Relaxed structures from a DFT study of interstitial F at the C core of the basal 90° Shockley partial in SiC (P63mc)

They can include metastable forms and reference structures, such as a clean host or a free molecule. Learned potentials proposed many of the starting structures, and made any amorphous part.

The defect in the dipole's cell (C448FSi448, net moment 1 μB), relaxed in r2SCAN:
897
Lattice="19.5527 -20.1928 -1.5565 17.7566 20.1928 1.5522 0 0 12.3107" pbc="T T T"
C 8.884 -5.511 -0.066
C 17.573 -17.965 -0.013
Si 19.368 -17.342 -0.009
C 19.451 -15.449 -0.01
Si 15.94 -14.793 -0.011
Si 21.243 -14.824 -0.011
C 15.969 -12.905 -0.011
C 21.282 -12.921 -0.012
Si 14.206 -12.273 -0.012
Si 19.512 -12.288 -0.012
Si 24.851 -12.309 -0.017
C 14.204 -10.403 -0.013
C 19.52 -10.396 -0.011
C 24.863 -10.396 -0.013
Si 12.428 -9.789 -0.015
Si 17.742 -9.765 -0.011
Si 23.082 -9.757 -0.011
Si 28.432 -9.762 -0.014
C 12.411 -7.918 -0.021
C 17.72 -7.874 -0.011
C 23.075 -7.844 -0.009
C 28.441 -7.831 -0.009
Si 8.88 -7.354 -0.038
Si 14.17 -7.282 -0.013
Si 19.489 -7.242 -0.009
Si 24.856 -7.202 -0.008
Si 30.234 -7.209 -0.016
C 14.131 -5.409 -0.009
C 19.437 -5.352 -0.008
C 24.829 -5.287 -0.003
C 30.258 -5.289 -0.021
Si 10.639 -4.895 -0.017
Si 5.408 -4.811 -0.025
Si 15.874 -4.748 -0.007
Si 21.201 -4.709 -0.009
Si 32.08 -4.693 -0.012
Si 26.618 -4.625 0.029
C 10.646 -3.076 -0.002
C 5.486 -2.928 -0.023
C 15.779 -2.858 0.002
C 21.09 -2.812 -0.011
C 32.158 -2.785 -0.017
Si 13.99 -2.252 0.002
Si 3.789 -2.237 0.008
Si 19.267 -2.199 -0.005
Si 24.648 -2.125 0.012
Si 30.374 -2.116 -0.029
C 13.808 -0.365 0.035
C 19.065 -0.313 -0.002
C 35.999 -0.304 -0.004
C 26.566 -2.686 0.087
C 4.049 -0.346 0.069
Si 5.942 0.243 0.109
Si 12.011 0.22 0.1
Si 27.183 0.544 0.354
Si 9.406 0.201 1.191
C 8.069 -3.029 1.357
Si 25.07 0.536 1.417
C 8.961 2.102 1.419
C 20.224 -17.98 1.533
Si 22.036 -17.363 1.537
C 22.115 -15.466 1.53
C 16.803 -15.433 1.527
Si 23.918 -14.852 1.524
Si 18.584 -14.808 1.527
C 13.325 -12.884 1.527
C 18.621 -12.913 1.527
C 23.95 -12.938 1.523
Si 16.857 -12.28 1.527
Si 22.177 -12.296 1.527
C 11.549 -10.412 1.525
C 16.859 -10.399 1.526
C 22.189 -10.394 1.528
C 27.539 -10.405 1.524
Si 9.772 -9.807 1.522
Si 15.084 -9.776 1.526
Si 20.408 -9.763 1.528
Si 25.759 -9.756 1.526
C 9.764 -7.946 1.509
C 15.063 -7.895 1.525
C 20.391 -7.862 1.529
C 25.761 -7.832 1.53
Si 11.529 -7.326 1.525
Si 16.823 -7.256 1.528
Si 22.166 -7.228 1.53
Si 27.548 -7.192 1.535
C 6.254 -5.458 1.512
C 11.509 -5.471 1.53
C 16.774 -5.372 1.532
C 22.12 -5.331 1.531
C 27.555 -5.269 1.546
Si 8.028 -4.875 1.453
Si 13.239 -4.786 1.528
Si 18.526 -4.727 1.532
Si 23.891 -4.68 1.533
Si 29.382 -4.662 1.532
C 2.882 -2.872 1.538
C 13.168 -2.897 1.54
C 18.418 -2.834 1.535
C 23.78 -2.783 1.535
C 29.451 -2.76 1.533
Si 6.371 -2.357 1.52
Si 11.391 -2.311 1.524
Si 16.612 -2.216 1.542
Si 21.94 -2.179 1.533
Si 33.113 -2.177 1.527
C 21.703 -0.294 1.53
C 33.347 -0.282 1.505
Si 19.897 0.328 1.54
Si 35.157 0.338 1.526
Si 29.928 0.401 1.518
C 19.731 2.22 1.542
Si 5.175 2.795 1.548
Si 10.749 2.754 1.519
Si 16.155 2.821 1.547
Si 21.469 2.867 1.54
Si 31.859 2.898 1.543
C 5.244 4.7 1.539
C 10.687 4.663 1.535
C 16.071 4.713 1.543
C 21.399 4.749 1.545
C 31.92 4.78 1.542
Si 7.053 5.318 1.517
Si 12.468 5.314 1.541
Si 17.838 5.355 1.543
Si 23.146 5.406 1.55
Si 28.427 5.461 1.547
C 7.073 7.239 1.533
C 12.444 7.228 1.542
C 17.799 7.251 1.543
C 23.12 7.281 1.546
C 28.426 7.321 1.542
Si 10.654 7.854 1.54
Si 16.012 7.869 1.543
Si 21.341 7.888 1.543
Si 26.651 7.918 1.546
C 10.658 9.775 1.543
C 16.007 9.765 1.544
C 21.328 9.764 1.541
C 26.643 9.775 1.536
Si 14.229 10.401 1.544
Si 19.557 10.396 1.543
Si 24.866 10.383 1.538
C 24.863 12.246 1.533
C 14.25 12.31 1.547
C 19.57 12.286 1.543
Si 16.039 12.929 1.546
Si 21.346 12.899 1.54
C 16.092 14.824 1.548
C 21.386 14.779 1.541
Si 17.89 15.449 1.548
Si 27.657 -2.104 1.601
C 11.157 -0.421 1.612
C 1.336 -0.318 1.55
C 16.407 -0.331 1.561
Si 3.151 0.301 1.565
Si 14.582 0.285 1.587
C 3.343 2.194 1.553
C 14.388 2.179 1.553
C 30.082 2.289 1.556
C 24.916 2.382 1.551
Si 26.664 2.997 1.598
C 26.666 4.846 1.571
C 17.998 17.346 1.554
Si 16.252 17.993 1.552
C 28.153 -0.243 1.718
C 6.741 -0.522 1.753
C 8.273 -0.525 2.466
Si 8.805 -2.355 2.901
Si 8.882 -7.339 3.043
C 8.876 -5.483 3.017
Si 10.616 -4.832 3.047
Si 24.683 -2.127 3.044
C 30.798 -0.251 3.017
C 24.414 -0.241 3.002
Si 7.942 2.717 2.974
C 7.951 4.646 3.031
C 17.569 -17.965 3.066
Si 19.364 -17.341 3.069
C 19.449 -15.448 3.067
Si 15.95 -14.781 3.067
Si 21.24 -14.823 3.067
C 15.975 -12.898 3.067
C 21.28 -12.92 3.065
Si 14.208 -12.275 3.067
Si 19.511 -12.288 3.067
Si 24.854 -12.313 3.06
C 14.206 -10.406 3.066
C 19.519 -10.396 3.067
C 24.865 -10.398 3.065
Si 12.432 -9.794 3.063
Si 17.741 -9.767 3.067
Si 23.083 -9.758 3.066
Si 28.433 -9.762 3.066
C 12.418 -7.93 3.059
C 17.72 -7.875 3.067
C 23.076 -7.845 3.068
C 28.441 -7.83 3.074
Si 14.172 -7.283 3.062
Si 19.488 -7.243 3.068
Si 24.857 -7.203 3.069
Si 30.234 -7.21 3.076
C 14.133 -5.408 3.063
C 19.436 -5.353 3.071
C 24.832 -5.29 3.069
C 30.26 -5.289 3.084
Si 5.408 -4.818 3.061
Si 15.873 -4.746 3.07
Si 21.199 -4.71 3.07
Si 32.085 -4.7 3.074
Si 26.62 -4.628 3.074
C 5.491 -2.942 3.067
C 10.573 -2.941 3.055
C 15.773 -2.854 3.077
C 21.085 -2.816 3.071
C 32.176 -2.801 3.078
C 26.573 -2.69 3.075
Si 3.782 -2.249 3.077
Si 13.979 -2.246 3.084
Si 19.266 -2.201 3.075
Si 30.406 -2.121 3.07
C 3.966 -0.351 3.108
C 13.71 -0.365 3.14
C 19.06 -0.316 3.074
C 35.991 -0.303 3.075
Si 5.765 0.238 3.142
Si 0.499 0.321 3.092
Si 17.256 0.311 3.087
Si 22.552 0.362 3.05
Si 32.558 0.367 3.055
C 6.062 2.131 3.069
C 11.664 2.121 3.091
C 17.077 2.204 3.083
C 22.359 2.246 3.081
C 32.705 2.256 3.077
C 27.527 2.375 3.145
Si 13.453 2.78 3.092
Si 18.827 2.844 3.079
Si 24.07 2.933 3.101
Si 34.485 2.873 3.077
Si 29.278 3.001 3.09
C 13.378 4.682 3.082
C 18.744 4.73 3.081
C 24.033 4.8 3.099
C 29.299 4.849 3.082
Si 9.758 5.277 3.069
Si 15.156 5.334 3.083
Si 20.5 5.375 3.082
Si 25.782 5.448 3.105
Si 31.071 5.438 3.081
C 9.757 7.211 3.078
C 15.123 7.239 3.082
C 20.464 7.262 3.082
C 25.77 7.31 3.089
Si 7.977 7.864 3.073
Si 13.332 7.858 3.083
Si 18.683 7.878 3.081
Si 23.993 7.905 3.084
Si 29.31 7.921 3.081
C 13.332 9.768 3.084
C 18.672 9.765 3.081
C 23.983 9.768 3.078
Si 11.553 10.417 3.082
Si 16.898 10.398 3.082
Si 22.21 10.391 3.08
C 11.567 12.344 3.085
C 16.917 12.297 3.084
C 22.215 12.269 3.078
Si 13.365 12.949 3.084
Si 18.699 12.918 3.083
Si 23.989 12.869 3.071
C 18.75 14.807 3.085
C 13.408 14.852 3.085
Si 20.538 15.427 3.082
Si 15.22 15.465 3.086
C 15.321 17.366 3.088
Si 18.908 17.978 3.093
Si 11.82 0.218 3.195
Si 27.864 0.569 3.43
Si 8.339 0.211 4.29
C 8.053 -3.01 4.491
Si 29.98 0.542 4.487
C 8.793 2.083 4.505
C 20.223 -17.979 4.607
Si 22.035 -17.361 4.611
C 22.115 -15.465 4.604
C 16.802 -15.435 4.606
Si 23.919 -14.851 4.598
Si 18.584 -14.809 4.607
C 13.322 -12.89 4.606
C 18.621 -12.914 4.606
C 23.951 -12.938 4.598
Si 16.857 -12.28 4.607
Si 22.178 -12.297 4.603
C 11.549 -10.412 4.602
C 16.859 -10.398 4.606
C 22.19 -10.395 4.605
C 27.538 -10.408 4.601
Si 9.772 -9.807 4.596
Si 15.084 -9.774 4.604
Si 20.408 -9.762 4.606
Si 25.76 -9.756 4.604
C 9.765 -7.948 4.581
C 15.062 -7.892 4.603
C 20.393 -7.861 4.607
C 25.76 -7.83 4.608
Si 11.528 -7.322 4.588
Si 16.823 -7.256 4.606
Si 22.169 -7.225 4.607
Si 27.543 -7.184 4.613
C 6.255 -5.468 4.592
C 11.507 -5.462 4.58
C 16.773 -5.372 4.608
C 22.126 -5.326 4.609
C 27.533 -5.245 4.624
Si 8.019 -4.868 4.553
Si 13.247 -4.797 4.602
Si 18.525 -4.727 4.61
Si 23.903 -4.673 4.607
Si 29.337 -4.612 4.609
C 2.88 -2.868 4.615
C 13.183 -2.92 4.612
C 18.416 -2.835 4.613
C 23.814 -2.767 4.6
C 29.334 -2.633 4.605
Si 11.413 -2.364 4.623
Si 6.372 -2.303 4.604
Si 16.613 -2.217 4.617
Si 21.952 -2.177 4.604
Si 33.124 -2.178 4.609
C 1.347 -0.318 4.638
C 16.418 -0.331 4.622
C 21.707 -0.294 4.584
C 33.351 -0.283 4.606
Si 14.604 0.286 4.639
Si 19.897 0.329 4.605
Si 35.156 0.338 4.616
Si 25.117 0.392 4.595
C 3.36 2.188 4.634
C 14.404 2.18 4.623
C 19.726 2.22 4.617
C 24.96 2.285 4.631
C 30.136 2.387 4.621
Si 10.684 2.68 4.606
Si 5.201 2.779 4.629
Si 16.163 2.824 4.622
Si 21.463 2.867 4.617
Si 31.892 2.939 4.618
C 10.654 4.62 4.614
C 5.252 4.688 4.617
C 16.075 4.714 4.62
C 21.396 4.75 4.621
C 26.664 4.833 4.646
C 31.938 4.807 4.619
Si 7.063 5.294 4.591
Si 12.451 5.293 4.619
Si 17.84 5.356 4.62
Si 23.14 5.417 4.626
Si 28.426 5.451 4.63
C 7.078 7.225 4.606
C 12.436 7.216 4.619
C 17.801 7.251 4.62
C 23.116 7.289 4.623
C 28.426 7.315 4.622
Si 10.651 7.853 4.617
Si 16.013 7.869 4.62
Si 21.339 7.891 4.621
Si 26.651 7.916 4.625
C 10.657 9.774 4.62
C 16.007 9.766 4.621
C 21.327 9.765 4.619
C 26.643 9.772 4.614
Si 14.229 10.403 4.621
Si 19.556 10.396 4.62
Si 24.868 10.385 4.615
C 14.25 12.312 4.623
C 19.569 12.285 4.621
C 24.866 12.251 4.609
Si 16.039 12.929 4.623
Si 21.345 12.898 4.618
C 16.092 14.825 4.624
C 21.385 14.777 4.619
Si 17.889 15.45 4.624
C 17.996 17.348 4.63
Si 16.249 17.993 4.628
Si 27.385 -2.075 4.668
C 6.586 -0.407 4.684
Si 3.171 0.296 4.663
Si 26.667 2.978 4.671
C 11.032 -0.534 4.821
C 26.896 -0.235 4.781
C 9.487 -0.556 5.498
Si 8.974 -2.381 5.965
C 17.573 -17.965 6.142
Si 19.369 -17.342 6.147
C 19.452 -15.45 6.145
Si 15.94 -14.793 6.144
Si 21.244 -14.825 6.145
C 15.969 -12.905 6.144
C 21.282 -12.922 6.143
Si 14.206 -12.273 6.143
Si 19.512 -12.288 6.144
Si 24.852 -12.311 6.137
C 14.204 -10.403 6.142
C 19.52 -10.396 6.144
C 24.864 -10.397 6.142
Si 12.428 -9.788 6.141
Si 17.742 -9.765 6.144
Si 23.083 -9.757 6.144
Si 28.432 -9.763 6.14
C 12.411 -7.917 6.136
C 17.721 -7.874 6.144
C 23.075 -7.845 6.146
C 28.441 -7.831 6.147
Si 8.882 -7.353 6.117
Si 14.17 -7.282 6.142
Si 19.489 -7.242 6.146
Si 24.857 -7.202 6.147
Si 30.234 -7.209 6.139
C 8.888 -5.51 6.088
C 14.131 -5.409 6.145
C 19.438 -5.352 6.147
C 30.258 -5.289 6.135
Si 10.642 -4.887 6.133
Si 5.402 -4.821 6.127
Si 15.874 -4.748 6.148
Si 21.201 -4.709 6.147
Si 32.08 -4.693 6.144
C 10.651 -3.062 6.142
C 5.472 -2.944 6.12
C 21.09 -2.812 6.144
C 32.159 -2.785 6.139
Si 30.374 -2.116 6.127
C 24.255 -0.262 6.106
C 30.639 -0.221 6.081
Si 22.495 0.355 6.133
Si 32.5 0.373 6.126
C 11.696 2.118 6.142
Si 7.954 2.722 6.095
C 7.954 4.65 6.127
Si 9.759 5.28 6.149
Si 7.977 7.862 6.148
Si 23.99 12.864 6.149
C 24.829 -5.287 6.152
Si 26.618 -4.625 6.185
C 15.779 -2.859 6.155
C 26.566 -2.686 6.242
Si 13.99 -2.254 6.159
Si 3.78 -2.242 6.159
Si 19.267 -2.199 6.15
Si 24.648 -2.125 6.167
C 13.803 -0.368 6.176
C 4.035 -0.35 6.217
C 19.065 -0.314 6.153
C 35.999 -0.305 6.15
Si 12.002 0.217 6.212
Si 0.495 0.322 6.167
Si 17.245 0.31 6.167
C 6.091 2.136 6.182
C 17.076 2.204 6.162
C 22.351 2.246 6.153
C 32.695 2.256 6.155
C 27.515 2.355 6.222
Si 13.467 2.79 6.156
Si 18.827 2.841 6.159
Si 24.066 2.936 6.153
Si 34.481 2.87 6.158
Si 29.27 2.954 6.175
C 13.385 4.689 6.158
C 18.744 4.729 6.159
C 24.031 4.801 6.158
C 29.293 4.82 6.167
Si 15.16 5.337 6.158
Si 20.5 5.373 6.16
Si 25.782 5.446 6.178
Si 31.064 5.428 6.159
C 9.758 7.213 6.154
C 15.125 7.241 6.159
C 20.465 7.261 6.16
C 25.77 7.308 6.165
Si 13.334 7.858 6.157
Si 18.683 7.878 6.159
Si 23.993 7.904 6.162
Si 29.311 7.922 6.159
C 13.334 9.767 6.158
C 18.672 9.764 6.159
C 23.983 9.768 6.155
Si 11.555 10.413 6.159
Si 16.898 10.399 6.16
Si 22.21 10.39 6.157
C 11.573 12.333 6.163
C 16.916 12.298 6.161
C 22.215 12.267 6.156
Si 13.368 12.946 6.164
Si 18.698 12.918 6.16
C 13.414 14.848 6.167
C 18.749 14.808 6.162
Si 20.536 15.428 6.16
Si 15.223 15.464 6.165
C 15.328 17.364 6.168
Si 18.907 17.979 6.171
Si 5.911 0.232 6.272
Si 27.183 0.544 6.51
Si 9.406 0.192 7.372
C 8.055 -3.036 7.503
Si 8.025 -4.878 7.606
Si 25.07 0.536 7.573
C 8.967 2.111 7.56
C 20.225 -17.981 7.688
C 22.117 -15.467 7.685
C 16.804 -15.433 7.682
Si 23.921 -14.854 7.678
Si 18.585 -14.808 7.683
C 13.325 -12.884 7.683
C 18.622 -12.913 7.682
C 23.952 -12.939 7.678
Si 16.857 -12.28 7.682
Si 22.179 -12.297 7.681
C 11.548 -10.412 7.68
C 16.859 -10.399 7.682
C 22.19 -10.395 7.683
C 27.539 -10.406 7.679
Si 9.772 -9.806 7.677
Si 15.084 -9.776 7.681
Si 20.408 -9.763 7.683
Si 25.759 -9.757 7.681
C 9.764 -7.945 7.664
C 15.063 -7.895 7.68
C 20.391 -7.863 7.685
C 25.761 -7.832 7.685
Si 11.528 -7.321 7.68
Si 16.823 -7.256 7.683
Si 22.166 -7.228 7.685
Si 27.548 -7.192 7.69
C 6.25 -5.461 7.667
C 11.507 -5.463 7.684
C 16.774 -5.373 7.686
C 22.119 -5.331 7.687
C 27.555 -5.269 7.701
Si 13.242 -4.787 7.684
Si 18.526 -4.727 7.687
Si 23.891 -4.68 7.689
Si 29.382 -4.662 7.688
C 2.881 -2.874 7.694
C 13.175 -2.906 7.696
C 18.417 -2.834 7.689
C 23.78 -2.783 7.69
C 29.451 -2.76 7.688
Si 6.345 -2.379 7.664
Si 11.404 -2.312 7.674
Si 16.611 -2.216 7.697
Si 21.94 -2.179 7.688
Si 33.113 -2.178 7.683
C 11.196 -0.454 7.704
C 1.335 -0.319 7.706
C 16.403 -0.331 7.712
C 21.702 -0.294 7.685
C 33.348 -0.282 7.66
Si 3.149 0.299 7.723
Si 14.569 0.282 7.745
Si 19.896 0.328 7.695
Si 35.158 0.338 7.682
Si 29.928 0.401 7.673
C 3.346 2.192 7.705
C 14.394 2.18 7.705
C 19.73 2.22 7.697
C 30.082 2.289 7.711
C 24.916 2.382 7.707
Si 5.181 2.791 7.699
Si 10.763 2.756 7.681
Si 16.157 2.82 7.7
Si 21.468 2.867 7.695
Si 31.859 2.898 7.698
C 5.246 4.697 7.691
C 10.692 4.666 7.689
C 16.073 4.714 7.698
C 21.399 4.749 7.7
C 26.666 4.846 7.726
C 31.92 4.78 7.698
Si 7.056 5.31 7.665
Si 12.472 5.317 7.698
Si 17.839 5.355 7.698
Si 23.146 5.406 7.705
Si 28.426 5.461 7.702
C 7.075 7.235 7.683
C 12.445 7.231 7.697
C 17.8 7.251 7.698
C 23.119 7.281 7.701
C 28.426 7.321 7.697
Si 10.655 7.853 7.695
Si 16.014 7.871 7.698
Si 21.341 7.888 7.699
Si 26.651 7.918 7.702
C 10.658 9.775 7.698
C 16.007 9.766 7.698
C 21.328 9.763 7.696
C 26.643 9.775 7.692
Si 14.229 10.402 7.699
Si 19.556 10.395 7.698
Si 24.866 10.383 7.694
C 24.864 12.247 7.688
C 14.25 12.31 7.702
C 19.569 12.284 7.698
Si 16.039 12.928 7.701
Si 21.344 12.896 7.695
C 16.092 14.824 7.703
C 21.382 14.774 7.695
Si 17.89 15.448 7.703
C 17.997 17.345 7.709
Si 16.252 17.992 7.707
Si 27.657 -2.104 7.756
Si 26.664 2.997 7.753
C 6.673 -0.555 7.876
C 28.154 -0.243 7.874
C 8.134 -0.53 8.536
Si 8.781 -2.344 9.046
Si 7.933 2.726 9.14
C 17.569 -17.965 9.221
Si 19.366 -17.341 9.225
C 19.449 -15.449 9.222
Si 15.95 -14.781 9.222
Si 21.242 -14.824 9.222
C 15.975 -12.898 9.222
C 21.28 -12.921 9.22
Si 14.208 -12.275 9.223
Si 19.511 -12.288 9.222
Si 24.854 -12.312 9.215
C 14.206 -10.405 9.221
C 19.519 -10.396 9.222
C 24.865 -10.398 9.22
Si 12.431 -9.793 9.218
Si 17.741 -9.767 9.222
Si 23.083 -9.758 9.222
Si 28.432 -9.762 9.221
C 12.418 -7.928 9.213
C 17.72 -7.875 9.223
C 23.075 -7.845 9.223
C 28.441 -7.83 9.229
Si 8.881 -7.337 9.198
Si 14.173 -7.284 9.217
Si 19.488 -7.243 9.224
Si 24.857 -7.203 9.224
Si 30.234 -7.21 9.231
C 8.875 -5.481 9.171
C 14.135 -5.412 9.218
C 19.436 -5.353 9.226
C 24.831 -5.29 9.225
C 30.26 -5.289 9.239
Si 5.406 -4.821 9.219
Si 10.611 -4.82 9.202
Si 15.873 -4.746 9.225
Si 21.199 -4.71 9.226
Si 32.086 -4.7 9.229
Si 26.62 -4.628 9.23
C 5.487 -2.949 9.227
C 10.566 -2.924 9.21
C 15.775 -2.856 9.233
C 21.085 -2.816 9.226
C 32.176 -2.801 9.234
C 26.573 -2.69 9.23
Si 3.781 -2.249 9.235
Si 13.98 -2.24 9.24
Si 19.264 -2.201 9.23
Si 24.683 -2.127 9.2
Si 30.406 -2.121 9.226
C 19.057 -0.316 9.229
C 30.798 -0.251 9.172
C 35.993 -0.303 9.231
C 24.414 -0.241 9.158
Si 0.501 0.32 9.249
Si 17.249 0.31 9.242
Si 22.551 0.362 9.206
Si 32.559 0.367 9.21
C 6.058 2.128 9.22
C 17.077 2.204 9.238
C 22.358 2.246 9.236
C 32.705 2.256 9.232
Si 2.487 2.828 9.248
Si 13.47 2.796 9.247
Si 18.826 2.843 9.235
Si 34.485 2.873 9.232
Si 29.278 3.001 9.245
C 7.95 4.656 9.182
C 13.391 4.698 9.238
C 18.744 4.73 9.236
C 29.299 4.849 9.237
Si 9.759 5.281 9.223
Si 15.162 5.342 9.239
Si 20.5 5.374 9.237
Si 31.07 5.438 9.236
C 9.758 7.214 9.232
C 15.127 7.245 9.238
C 20.465 7.262 9.237
C 25.77 7.31 9.244
Si 7.977 7.863 9.226
Si 13.335 7.861 9.238
Si 18.683 7.878 9.237
Si 23.993 7.905 9.24
Si 29.31 7.921 9.236
C 13.332 9.77 9.239
C 18.672 9.764 9.237
C 23.983 9.768 9.234
Si 11.553 10.418 9.237
Si 16.898 10.399 9.238
Si 22.21 10.39 9.235
C 11.567 12.344 9.241
C 16.917 12.297 9.239
C 22.214 12.267 9.234
Si 13.366 12.949 9.24
Si 18.698 12.917 9.238
Si 23.988 12.867 9.227
C 18.749 14.806 9.24
C 13.409 14.852 9.241
Si 20.537 15.426 9.238
Si 15.22 15.465 9.242
C 15.322 17.366 9.244
Si 18.907 17.978 9.249
C 3.959 -0.352 9.268
C 13.709 -0.368 9.291
Si 5.766 0.229 9.303
C 11.714 2.157 9.252
C 27.527 2.374 9.3
Si 24.07 2.933 9.256
C 24.033 4.8 9.254
Si 25.782 5.448 9.26
Si 11.758 0.221 9.361
F 9.924 0.582 9.426
Si 27.864 0.569 9.585
Si 8.4 0.238 10.377
C 8.052 -3.009 10.647
Si 29.98 0.542 10.642
C 9.764 -7.947 10.737
Si 11.527 -7.32 10.742
C 11.506 -5.459 10.735
Si 8.018 -4.865 10.708
C 21.706 -0.295 10.739
C 8.739 2.154 10.71
Si 7.064 5.298 10.748
C 20.223 -17.979 10.763
Si 22.035 -17.36 10.766
C 22.116 -15.464 10.76
C 16.802 -15.435 10.761
Si 23.92 -14.851 10.754
Si 18.584 -14.809 10.762
C 13.322 -12.89 10.762
C 18.621 -12.913 10.761
C 23.952 -12.937 10.754
Si 16.857 -12.28 10.762
Si 22.178 -12.297 10.758
C 11.549 -10.412 10.757
C 16.859 -10.398 10.761
C 22.189 -10.394 10.76
C 27.537 -10.406 10.756
Si 9.772 -9.807 10.752
Si 15.084 -9.774 10.76
Si 20.408 -9.762 10.761
Si 25.759 -9.755 10.759
C 15.062 -7.893 10.759
C 20.392 -7.86 10.762
C 25.759 -7.83 10.763
Si 16.823 -7.256 10.761
Si 22.168 -7.225 10.763
Si 27.543 -7.183 10.768
C 6.254 -5.466 10.75
C 16.773 -5.373 10.764
C 22.126 -5.326 10.764
C 27.533 -5.245 10.78
Si 13.25 -4.801 10.757
Si 18.525 -4.727 10.765
Si 23.902 -4.673 10.762
Si 29.337 -4.612 10.764
C 2.884 -2.868 10.775
C 13.193 -2.93 10.768
C 18.416 -2.835 10.769
C 23.814 -2.767 10.755
C 29.334 -2.633 10.76
Si 11.425 -2.383 10.796
Si 6.377 -2.288 10.761
Si 16.611 -2.216 10.771
Si 21.951 -2.177 10.759
Si 33.124 -2.178 10.764
Si 27.385 -2.075 10.823
C 6.606 -0.404 10.839
C 1.349 -0.318 10.797
C 16.415 -0.331 10.78
C 33.351 -0.283 10.761
Si 3.176 0.296 10.823
Si 14.593 0.285 10.788
Si 19.895 0.328 10.76
Si 35.157 0.338 10.772
Si 25.117 0.392 10.75
C 3.36 2.188 10.791
C 14.409 2.183 10.782
C 19.725 2.219 10.773
C 24.96 2.285 10.786
C 30.136 2.387 10.776
Si 10.678 2.705 10.761
Si 5.201 2.777 10.783
Si 16.164 2.824 10.779
Si 21.463 2.867 10.773
Si 31.892 2.939 10.773
Si 26.667 2.978 10.827
C 10.658 4.639 10.773
C 5.254 4.688 10.772
C 16.077 4.716 10.776
C 21.396 4.75 10.776
C 26.664 4.833 10.802
C 31.938 4.807 10.774
Si 12.456 5.301 10.773
Si 17.841 5.357 10.776
Si 23.14 5.417 10.781
Si 28.426 5.451 10.785
C 7.078 7.228 10.762
C 12.438 7.223 10.775
C 17.802 7.252 10.776
C 23.116 7.289 10.778
C 28.426 7.315 10.777
Si 10.652 7.855 10.772
Si 16.015 7.872 10.776
Si 21.339 7.891 10.776
Si 26.651 7.916 10.78
C 10.657 9.776 10.775
C 16.007 9.767 10.777
C 21.327 9.765 10.774
C 26.643 9.773 10.769
Si 14.229 10.404 10.777
Si 19.556 10.396 10.776
Si 24.868 10.386 10.771
C 14.25 12.313 10.778
C 19.568 12.285 10.776
C 24.866 12.252 10.765
Si 16.039 12.929 10.778
Si 21.344 12.897 10.774
C 16.092 14.825 10.78
C 21.384 14.775 10.775
Si 17.89 15.45 10.78
C 17.997 17.348 10.787
Si 16.25 17.993 10.785
C 26.896 -0.236 10.937
C 11.102 -0.594 11.07
C 9.505 -0.561 11.67
Si 8.976 -2.379 12.118
C 30.639 -0.22 12.236
C 24.254 -0.262 12.261
Si 0.495 0.323 12.323
Si 17.244 0.311 12.321
Si 22.495 0.355 12.288
Si 32.5 0.373 12.281
C 6.083 2.145 12.347
C 11.691 2.12 12.306
C 17.075 2.204 12.32
C 22.351 2.246 12.308
C 32.695 2.256 12.31
Si 7.929 2.75 12.266
Si 13.464 2.791 12.309
Si 18.827 2.841 12.315
Si 24.066 2.936 12.308
Si 34.481 2.87 12.313
Si 29.27 2.954 12.33
C 7.949 4.67 12.298
C 13.384 4.69 12.313
C 18.744 4.729 12.315
C 24.031 4.801 12.314
C 29.293 4.82 12.323
Si 9.756 5.289 12.306
Si 15.16 5.337 12.313
Si 20.5 5.373 12.316
Si 25.782 5.446 12.334
Si 31.064 5.428 12.315
C 9.758 7.219 12.311
C 15.125 7.241 12.314
C 20.465 7.261 12.315
C 25.77 7.308 12.321
Si 7.976 7.864 12.305
Si 13.334 7.86 12.313
Si 18.683 7.878 12.315
Si 23.993 7.904 12.317
Si 29.31 7.922 12.314
C 13.334 9.767 12.315
C 18.672 9.765 12.315
C 23.983 9.768 12.311
Si 11.555 10.413 12.315
Si 16.898 10.399 12.316
Si 22.21 10.39 12.313
C 11.573 12.333 12.319
C 16.917 12.298 12.317
C 22.215 12.267 12.311
Si 13.368 12.946 12.319
Si 18.699 12.918 12.316
Si 23.99 12.866 12.306
C 13.414 14.848 12.322
C 18.75 14.808 12.318
Si 20.537 15.429 12.317
Si 15.223 15.464 12.321
C 15.328 17.364 12.324
Si 18.91 17.979 12.329
C 27.515 2.355 12.377
